{"compound": "N2OSnTi4(11-20) surface", "space_group": "P-6m2", "system": "6.1 Å thick", "method": "HSE06", "density of states N(E) averaged over approximately EF ± 0.2 eV [states/eV per atom]": 0.380}
{"compound": "L12 Rh3Ta(111) surface", "space_group": "Pm-3m", "system": "17.8 Å thick", "method": "r2SCAN+D3(BJ)", "density of states N(E) averaged over approximately EF ± 0.2 eV [states/eV per atom]": 0.690}
{"compound": "BaGaPd2(100) surface", "space_group": "Pmmn", "system": "8.7 Å thick", "method": "r²SCAN", "density of states N(E) averaged over approximately EF ± 0.2 eV [states/eV per atom]": 0.391}
{"compound": "C2MoTi(10-10) surface", "space_group": "R-3m", "system": "5.3 Å thick", "method": "r²SCAN", "density of states N(E) averaged over approximately EF ± 0.2 eV [states/eV per atom]": 0.490}
{"compound": "NbRu3(0001) surface", "space_group": "P6_3/mmc", "system": "6.5 Å thick", "method": "rev-vdW-DF2", "density of states N(E) averaged over approximately EF ± 0.2 eV [states/eV per atom]": 1.208}
{"compound": "CaMnRuGe2", "space_group": "I-4m2", "system": "(100) surface, 8.0 Å film", "method": "r²SCAN", "density of states N(E) averaged over approximately EF ± 0.2 eV [states/eV per atom]": 0.441, "electron spin polarization in an energy window around EF [%]": -28.57, "highest spin moment of any atom [μ_B]": 3.706}
{"compound": "TaAuAl", "space_group": "P4/nmm", "system": "(001) surface, 8.7 Å film", "method": "HSE06", "density of states N(E) averaged over approximately EF ± 0.2 eV [states/eV per atom]": 0.362}
{"compound": "YIrPtSi2", "space_group": "P4/nmm", "system": "(100) surface, 10.2 Å film", "method": "HSE12", "density of states N(E) averaged over approximately EF ± 0.2 eV [states/eV per atom]": 0.261}
{"compound": "Co2Ni2Ru", "space_group": "C2/m", "method": "HISS", "density of states N(E) averaged over approximately EF ± 0.2 eV [states/eV per atom]": 0.308, "electron spin polarization in an energy window around EF [%]": -32.39, "highest spin moment of any atom [μ_B]": 1.964}
{"compound": "C2FSc4(11-20) surface", "space_group": "R-3m", "system": "8.2 Å thick", "method": "PBEsol", "density of states N(E) averaged over approximately EF ± 0.2 eV [states/eV per atom]": 0.702}
{"compound": "Al2Ni", "system": "thin (100)-oriented layer, film thickness ca. 8 Å, Miller indices {100} in the underlying tetragonal lattice, Ga substitution at the outermost Al positions", "method": "HLE17", "remark": "doubtful", "density of states N(E) averaged over approximately EF ± 0.2 eV [states/eV per atom]": 0.387}
{"compound": "AgAu2Nb(11-20) surface", "space_group": "R3m", "system": "5.8 Å thick", "method": "HSE06", "density of states N(E) averaged over approximately EF ± 0.2 eV [states/eV per atom]": 0.510}
{"compound": "MgSbZr", "space_group": "P4/nmm", "method": "WC", "density of states N(E) averaged over approximately EF ± 0.2 eV [states/eV per atom]": 0.286}
{"compound": "Ni2SeTe2(001) surface", "space_group": "P-1", "system": "19.9 Å thick", "method": "r2SCAN+rVV10", "density of states N(E) averaged over approximately EF ± 0.2 eV [states/eV per atom]": 0.649}
{"compound": "Mn3PtRh2(10-10) surface", "space_group": "P-3m1", "system": "7.4 Å thick", "method": "PBEsol", "density of states N(E) averaged over approximately EF ± 0.2 eV [states/eV per atom]": 1.016, "electron spin polarization in an energy window around EF [%]": 39.08, "highest spin moment of any atom [μ_B]": 4.005}
{"compound": "AgSn4", "space_group": "P4/nbm", "system": "(101) surface, 6.6 Å film", "method": "LDA", "remark": "doubtful", "density of states N(E) averaged over approximately EF ± 0.2 eV [states/eV per atom]": 0.360}